otherwise H-covered Si(001)-2×1 with rebonded SB steps, reaction Al(CH3)3(g) → Al(CH3)2* + CH3* (dissociative adsorption) at two neighbouring rebonded atoms at a step's foot (bare Si and bare Si), 4.73 nm² cell by RPBE//r²SCAN+rVV10 (remark: not checked against measurements) => adsorption energy prior to reaction, negative for binding -0.22 eV, energy change on going from the separated reactants to the product -2.06 eV
surface-fluorinated wurtzite ZnO(101̄0), θ(F) = 11.9 nm⁻², ligand transfer F* + Al(CH3)3 → CH3* + AlF(CH3)2, which hands CH3 to a top Zn atom (originally bonded to 4 F and 1 O), cell area 1.34 nm² by r²SCAN+rVV10 (remark: not checked against measurements; the surface is metastable, as it has a lower form) => pre-reaction adsorption energy, negative for a bound state -1.29 eV, ΔE (separated reactants → separated products) -0.53 eV, reaction energy from the separated reactants to the adsorbed products, before desorption -2.14 eV, reaction energy of the product desorption step 1.61 eV, energy of the separated products relative to the separated reactants, in the most stable surface configuration found -0.71 eV
α-cristobalite SiO₂(101) with 4.9 single Si-OH groups per nm², reaction O-AlMe2* + N2O → O-AlMe(OMe)* + N2 (oxidant's insertion; following O-H* + AlMe3 → O-AlMe2* + CH4; the grafted Al is bonded to one O and one OH of the surface), surface supercell of 1.63 nm² by HSE06-D3(BJ)//r²SCAN+rVV10 (remark: not checked against measurements) => adsorption energy prior to reaction, negative for binding -0.30 eV, energy of the separated products relative to the separated reactants -3.65 eV, reaction energy from separated reactants to adsorbed products, before desorption -3.79 eV, E_des (product) 0.14 eV
Si₀.₅Ge₀.₅(100) 2×1 with a single H bonded to each dimer atom, etch step (*Ge)2(*SiH)GeH + CH3(g) → (*Ge)2(*SiH)Ge• + CH4(g) (CH3• taking H), cell area 1.22 nm² by rev-vdW-DF2//r²SCAN+rVV10 (remark: not checked against measurements; one random arrangement of the alloy) => pre-reaction adsorption energy, negative for a bound state -0.10 eV, ΔE (separated reactants → separated products) -1.69 eV, reaction energy from the separated reactants to the adsorbed products, before desorption -1.82 eV, reaction energy of the product desorption step 0.13 eV